Crystal	Symmetry	Case	Theory	Remark	Result
bare Ir(111) surface	-	band of the skeletal bend at CH bonded to two C and Pt (mixed with the skeletal bend at Pt bonded to eight C; bend of CH bonded to two C and Pt; one mode per cell) at the reacting site after the step Pt(MeCp)Me3 → C9H15Pt* + H* (Pt(MeCp)Me3 dissociates at a C-H bond of the ring's methyl), cell area 1.0 nm²	r²SCAN+rVV10	the product may have lower forms	share of the named motion in the band 24 %
clean Si(001)-2×1, with its top layer of As	-	reaction Ga (adatom) + As (top layer) → Ga (top layer) + As (adatom) (an adatom's exchange into the top layer), 2.36 nm² cell	HSE06-D3(BJ)//r²SCAN+rVV10	not checked against measurements	reaction energy 0.41 eV
(2×2)-O_hcp/Ru(0001) at θ_O = 0.25	-	O atom (bonded to S, and to Ru of the surface) of intact adsorbed SO2, adsorption density 0.99 nm⁻²	r²SCAN ΔSCF on r²SCAN+rVV10 geometries	-	core-level O 1s binding energy (from the Fermi level, calibrated to one measured line) 530.30 eV
amorphous oxide with a metal composition of In:Ga:Zn = 1:3:2	-	Ga atom (bonded to 5 O; 1.99 Å from the defect) at an O vacancy with one H 3.9 Å away (charge -1; as H on metal; the missing O was bonded to 1 Ga and 3 Zn; the metals nearest to the vacant site are Ga at 1.6 Å, Zn at 1.6 Å, Ga at 2.0 Å, Ga at 3.2 Å and Ga at 3.3 Å)	HSE06 on r²SCAN geometries	such values missed their lab check; a learned potential made the glass; it may ionize in a larger cell; metals trap two of the electrons, and in HSE06 such forms are almost never as stable as charge +1	quadrupole coupling C_Q of ⁷¹Ga -16.0 MHz
decomposition of Al(N(CH3)2)2Cl* to Al(N(CH3)2)Cl* and N(CH3)2* on the Al/Ru-terminated (110) surface of RuAl	-	-	harmonic transition-state theory on r²SCAN+rVV10//rev-vdW-DF2	the same calculation in rev-vdW-DF2 missed its lab check on barriers; the slab's lower magnetic state isn't used	log10 of the forward rate constant in s⁻¹ (200 °C) 6.1; log10 of the forward rate constant in s⁻¹ (300 °C) 7.3; log10 of the forward rate constant in s⁻¹ (400 °C) 8.1; log10 of the backward rate constant in s⁻¹ (300 °C, per site at unit coverages) 10.0; log10 of the reaction probability per collision from the gas (300 °C) 0.0
gas-phase RuOF4 + (CH3)2NNH2 ⟶ RuO(CH3N(CH3)NH)F3 + HF	-	-	transition-state theory with Eckart tunneling on ωB97M-V//ωB97X-D3(BJ)	this method missed its lab check on rates; in ωB97M-V at 300 °C it's limited by collisions, so only an upper bound; overstated, as the saddle lies below the reactants	log10 of the reaction probability per collision (100 °C, high-pressure limit) 0.0; log10 of the reaction probability per collision (200 °C, high-pressure limit) 0.0; log10 of the reaction probability per collision (300 °C, high-pressure limit) -0.1; log10 of the reaction probability per collision (400 °C, high-pressure limit) -0.4
the reaction SiHOCH(CH3)2* → CH3CH(CH3)O* + SiH* on Si/Ti-terminated C54-TiSi2(131) (axes a < b < c)	-	-	harmonic transition-state theory on RPBE//rev-vdW-DF2	-	log10 of the forward rate constant in s⁻¹ (200 °C) 11.9; log10 of the forward rate constant in s⁻¹ (300 °C) 12.0; log10 of the forward rate constant in s⁻¹ (400 °C) 12.1; log10 of the backward rate constant in s⁻¹ (300 °C, per site at unit coverages) 7.2
gas-phase abstraction Rh(EtCp)(CO)2 + H → Rh(cyclo[C(CH2CH2)CHCHCHCH])(CO)2 + H2	-	-	ωB97X-D3(BJ)	-	reaction entropy at 298 K and 1 bar 25.7 J/(mol K); zero-point contribution to the reaction enthalpy -13.6 kJ/mol
cyclo[CCH(O)CH2CH2CCHCHCH2]_ads → cyclo[CCH(O)CH2CH2CCHCHCH]_ads + H_ads at the rhodium (100) surface	-	-	r²SCAN+rVV10//rev-vdW-DF2	not checked against measurements	reaction energy (each species adsorbed separately) -0.36 eV
clean monoclinic HfO2(001) surface	-	N atom (in C10H30N5Ta; bonded to 2 C and Ta, and to Hf of the surface; N-C 1.47 Å, N-Ta 2.32 Å, N-surface Hf 2.16 Å) of reacted Ta(NMe2)5 (split into C8H24N4Ta (on Hf and O) and C2H6N (on Hf)), adsorption density 0.95 nm⁻²	r²SCAN on r²SCAN+rVV10 geometries	the surface is metastable, as it has a lower form; includes a rearrangement of the slab; other products may be lower	Bader charge of N (ground state) -1.31 e; Bader charge of N (with the core hole, counting its charge) -1.22 e; adsorbate's gain of Bader electrons with the core hole (which overstates the charge transfer) 0.22
hydroxylated α-Al2O3(0001), with 15.3 bridging OH per nm²	-	band of the Si-O stretch of O bonded to two Al and Si (mixed with the bend of OH bonded to two Al; skeletal bend at Si bonded to three C and O; one mode per cell) at the reacting site before the step O-SiMe3* + AlMe3 → O-AlMe2* + SiMe4 (earlier: SiMe3(NMe2) binds at O-H and loses NMe2 as HNMe2), 1.4 nm² cell	r²SCAN+rVV10	not checked against measurements	infrared intensity (per cell, field normal to the surface) 110 km/mol
ordered Hf0.5Zr0.5O2	Pc	N_i defect, total magnetization (μB): 0 for q = +1, 1 for q = 0	r2SCAN	one vibration describes it poorly; from an extrapolated curve; such barriers missed their lab check, and real ones can be far lower	classical capture barrier from the configuration-coordinate curves (electron capture at charge +1) 0.03 eV
wurtzite GaN with 8.33% Mg and 8.33% Si on the cation sublattice	-	(0001) film with εxx = εyy = 0% in the film plane, one Ga40Mg4Si4N48 SQS supercell, all dipoles reversed together via the layered hexagonal structure	PBEsol	not checked against measurements	switching barrier 515.7 meV per formula unit; energy of the reversed state relative to the start, with the dopants left in place 2.1 meV per formula unit; spontaneous polarization (half the charge switched along c) 134.5 μC/cm²
transition state of the gas-phase oxidative addition Ir(hfac)(CO)2 + CH3CH2I → Ir(C2H5)(hfac)I(CO)2	-	singlet path; hfac: hexafluoroacetylacetonate	ωB97X-D3(BJ)	-	C-I distance (breaking bond) 2.55 Å; C-I Mayer bond order (breaking bond) 0.61; Ir-C distance (forming bond) 2.62 Å; Ir-C Mayer bond order (forming bond) 0.34; Ir-I distance (forming bond) 2.60 Å; Ir-I Mayer bond order (forming bond) 0.65
K:HfO2 in the antipolar Pbca phase, 6.25 cation% K, with compensating V_O on 4.69% of O sites	-	fully relaxed Hf30K2O61 supercell, one special quasi-random structure	r2SCAN	not checked against measurements; the polar phase is strongly distorted	energy relative to the polar Pca21 phase -29.3 meV per formula unit
TiO2	I4_1/amd	anatase structure, uniaxial tension along [100], all other stress components relaxed	r2SCAN	-	Young's modulus (at small strain) 244 GPa
wurtzite GaN	P6_3mc	Be_Ga-P_N pair, charge 0, spin 1/2, about Cs symmetry, nucleus: P with 3 Ga at 2.24 to 2.25 Å and 1 Be at 2.25 Å, part of the defect and with the most spin	HSE06	-	net spin on the atom (in its Voronoi cell) 0.479 electrons; net s spin on the atom (in its PAW sphere) 0.018 electrons; net p spin on the atom (in its PAW sphere) 0.303 electrons
isolated Ag adatom on Os(0001)	-	-	RPBE	the same calculation in r2SCAN+rVV10 missed its lab check on metal adatoms	adsorption energy from the free atom (negative if bound) -2.250 eV
SiH3 adsorbed on Si-terminated Mo3Si(110) precovered with 5.9 I per nm²	-	1.35 nm² cell	RPBE//rev-vdW-DF2	the same calculation in rev-vdW-DF2 missed its lab check on clean surfaces; an adsorbed state may be short-lived	formation energy (against SiH4(g) and H2(g)) 0.97 eV; change in adsorption energy from the clean surface (positive if weaker) 1.64 eV
dissociation of adsorbed AlH2(N(CH3)3) into adsorbed AlH(N(CH3)3) and an adsorbed H atom on the (111) surface of Pt	-	-	rev-vdW-DF2	this method puts whole depositions too far uphill; a pose with a barely broken bond is lower	reaction energy (each species adsorbed separately) -3.42 eV
surface reaction Al(CH3)2Cl* → Al(CH3)2* + Cl* over η2-CuAl(001) (Al/Cu termination, b < c < a setting)	-	-	r²SCAN+rVV10//rev-vdW-DF2	this method puts whole depositions too far uphill	reaction energy (each species adsorbed separately) 0.27 eV
gas-phase dissociative ionization e⁻ + Fe(C2Me2)(CO)4 → Fe(CO)4 + MeC≡CMe⁺ + 2 e⁻	-	C2Me2: 2-butyne	PBE0-D3(BJ)//ωB97X-D3(BJ)	not checked against measurements; the double hybrid and the other functionals disagree; a ground state's spin is unsure	thermochemical threshold energy at 0 K 10.16 eV
non-crystalline Ta3N5	-	reaction Ta-N + HBr → Ta-Br + H-N of one molecule with one Ta-N bond, one typical site with d(Ta–N) = 2.12 Å, CN(attacked Ta) = 6 N, CN(leaving N) = 4 Ta, ∠Ta–N–Ta = 88°, 99° and 171° to this bond	r²SCAN+rVV10	this method missed its lab check on reaction energies; a learned potential made the glass; other bonds change too; the search is unsure in glasses with a metal	reaction energy (from the free gas and the empty glass, negative if favourable) 2.16 eV
hexagonal La2O3	P-3m1	Cu on La's site, charge +1, spin 1/2, about C1 symmetry, nucleus: Cu with 4 O at 1.84 to 1.88 Å and 2 La at 3.21 Å, part of the defect, 3.65 Å from the atom with the most spin	DD-PBE0 on HSE06 geometries	not checked against measurements; a lower, rearranged state exists	quadrupole coupling eQVzz/h of ⁶³Cu 73.6 MHz